Computed values

| Compound | Space group | Case | measured | Functional | Remark | Formation energy from the elements [eV/atom] |
|---|---|---|---|---|---|---|
| As2 I2 Mo1 W1 | #6 | - | - | PBE+D3(BJ) | - | 0.00 |
| Br6 K2 W1 | #225 | - | Br6 K2 W1 (phase not stated): formation enthalpy = -1085 kJ/mol, or -1.249 eV/atom (single crystal, 298 K) | PET-OMat-S (machine-learned potential) | - | -1.18 |
| HgZnS2 | P3m1 | - | - | PBEsol | - | -0.49 |
| Al1 Cu1 Ti2 | #65 | - | - | MACE-MPA-0 (machine-learned potential) | - | -0.22 |
| Ge1 Sb2 Te4 | #160 | nanosheet, 1 layer | - | LDA | - | -0.05 |
| RbKCu6S4 | Cm | - | - | PBEsol | - | -0.50 |
| In3 S4 Sb3 Se1 Te4 | #8 | - | - | PBE+D3 | - | -0.38 |
| Al3 Ga2 In1 N6 | #8 | - | - | PET-OMat-S (machine-learned potential) | - | -0.89 |
| Co3 Cu3 Pt2 | #99 | - | - | MACE-MPA-0 (machine-learned potential) | - | -0.07 |
| Mo2 S3 Se1 | #6 | - | - | rVV10 | - | -0.87 |
| C1 N2 Nb2 Ta1 | #71 | - | - | PBEsol | - | -1.02 |
| Li2 Na2 Nb3 O12 Ta1 | #146 | - | - | r2SCAN+D3(BJ) | - | -2.81 |
| BiSbTe3 | P21/m | sheet, 1 layer | - | r2SCAN+D3(BJ) | - | -0.14 |
| AlGaSbBi | I212121 | - | - | PBEsol+D3(BJ) | doubtful: it includes the strain energy of another functional's geometry | 0.07 |
| Pt3 Rh1 | #221 | - | - | PBEsol | - | -0.01 |
| Co1 P1 W1 | #62 | - | - | r2SCAN | - | -0.37 |